Within DFT (r2SCAN), SrMgZnSn2 [P4/nmm] is found to have an unscreened plasma energy of the conduction electrons of 4.34 eV, a smallest principal value of unscreened ħω_p of 1.19 eV, a lowest bulk plasmon energy of 11.95 eV, a percentage of solar radiation absorbed by an opaque slab of 46 %, a visible light transmittance of a 10 nm film of 18 % and a spectral width of the hyperbolic regime of 0.71 eV.

triclinic C6H6I2N2O [P-1] was studied in r2SCAN+rVV10, where its conduction-band density-of-states effective mass equals 6.3 mₑ, its CB effective density of states at 300 K equals 3.9e+20 per cm³, its energy of the next conduction band above the lowest one equals 0.12 eV, its hole mass equals 4.8 mₑ, its valence band DOS mass equals 9.6 mₑ and its N_V (300 K) equals 7.5e+20 per cm³.

Within r2SCAN+SOC, triclinic C9H13Cl2N3O4PtS [P-1] is found to have a magnitude of the valence-band spin splitting of 0.00 meV, an α (VB spin splitting) of 0.00 eV Å, a spin splitting Δ_CB of 0.00 meV and a conduction-band spin-splitting coefficient α of 0.00 eV Å.

Within DFT (r2SCAN), tetragonal Cs3Ag2ZnF9 [P4/mmm] is found to have a shortest Zn–F distance of 1.97 angstrom, a shortest Ag–F distance of 2.16 angstrom and a shortest Cs–F distance of 3.03 angstrom.

Zr3Ni8Al [R3m] was studied in DFT (r2SCAN), where its DOS(E_F) equals 0.70 per eV per atom.

La4AgAu3 [Pmm2] was studied in DFT (r2SCAN), where its shear modulus equals 13.9 GPa, its Young's modulus equals 38.9 GPa, its ν equals 0.40, its mass per unit volume equals 9.31 g/cm³, its bulk modulus B equals 65.0 GPa and its universal anisotropy index A^U equals 4.9.

Within r2SCAN+rVV10, hexagonal Ca3In3SnBi2 [P-62m] is found to have a magnitude of C_Q(In) of 52.0 MHz, a highest nuclear quadrupole resonance frequency of indium of 8.63 MHz, a principal component of the electric field gradient at the tin site of 6.61 ×10²¹ V/m², a quadrupole asymmetry parameter for tin of 0.00, a principal component of the electric field gradient at the bismuth site of -51.1 ×10²¹ V/m² and a quadrupole asymmetry parameter for bismuth of 0.00.

hexagonal HoNiP [P63/mmc] was studied in DFT (r2SCAN), where its number of 5d electrons per holmium atom in filled states equals 2.2, its number of 3d electrons per nickel atom in filled states equals 8.9, its nickel 3d band centre (filled states only, Fermi level at zero) equals -2.11 eV, its number of 3p electrons per phosphorus atom in filled states equals 3.9 and its phosphorus 3p band centre (filled states only, Fermi level at zero) equals -4.00 eV.